ZrSnSSe3 [Cm]
functional: PBE+D3(BJ)
volume: 25 Å³ per atom